Computed values

Compound  Symmetry  System  Method  Remark  Typical F–F nearest-neighbor distance [Å]  Typical nearest-neighbor distance from F to Mo [Å]  Typical Mo–Mo nearest-neighbor distance [Å]
molybdenum (Mo)  Im-3m  random substitution of molybdenum by fluorine, 12.0 defects per 100 lattice sites  GGA-PBEsol  the lattice partly rebuilt itself on relaxing  2.36  2.14  2.62